compound; symmetry; case; method; remark; result
Nb2MoAl; #40; -; DFT (r2SCAN); -; density of states N(E) averaged over approximately E_F ± 0.4 eV 1.046 states/eV per atom
PuPt; #63; -; GAM; -; "density of states N(E) averaged over approximately E_F ± 0.4 eV 3.038 states/eV per atom; spin polarization near the Fermi level 92.98 %; maximum local spin moment 5.524 Bohr magnetons"
SnGe4Si9; R3m; neutral Ge-on-Si antisite (site 8 of 9), 42-atom cell; hybrid DFT (HSE06); -; density of states N(E) averaged over approximately E_F ± 0.4 eV 0.045 states/eV per atom
CrNi2Rh; #123; -; r2SCAN+rVV10; doubtful; "density of states N(E) averaged over approximately E_F ± 0.4 eV 1.084 states/eV per atom; spin polarization near the Fermi level 68.34 %; maximum local spin moment 2.843 Bohr magnetons"
Y6Rh2Al5InGe4; Amm2; -; hybrid DFT (HSE06); -; density of states N(E) averaged over approximately E_F ± 0.4 eV 0.233 states/eV per atom
K2ScRuO6; #225; -; r2SCAN+SOC; -; density of states N(E) averaged over approximately E_F ± 0.4 eV 0.392 states/eV per atom
AuCu I; -; Hg substitutional on Au, 1/16 substitution; WC; doubtful: it relaxed to a cell whose proportions differ from the given one's by over 8%; density of states N(E) averaged over approximately E_F ± 0.4 eV 0.282 states/eV per atom
Y7Ni2Te2; #44; -; DFT (PBEsol); -; density of states N(E) averaged over approximately E_F ± 0.4 eV 0.912 states/eV per atom
Zn2Ga; #139; Cd substitutional on Ga, 1/9 substitution; hybrid DFT (HSE06); -; density of states N(E) averaged over approximately E_F ± 0.4 eV 0.217 states/eV per atom
CoPt2Pd; #123; Mn substitutional on Pd, 1/8 substitution; DFT (PBEsol); -; "density of states N(E) averaged over approximately E_F ± 0.4 eV 1.143 states/eV per atom; spin polarization near the Fermi level -21.78 %; total spin magnetic moment of the cell 26.53 Bohr magnetons; maximum local spin moment 3.769 Bohr magnetons"
SrLaCo2O5; #123; -; hybrid DFT (HSE06); -; "density of states N(E) averaged over approximately E_F ± 0.4 eV 0.056 states/eV per atom; spin polarization near the Fermi level 17.43 %; maximum local spin moment 2.829 Bohr magnetons"
AuAgSn4; C2/m; -; hybrid DFT (HSE06); -; density of states N(E) averaged over approximately E_F ± 0.4 eV 0.385 states/eV per atom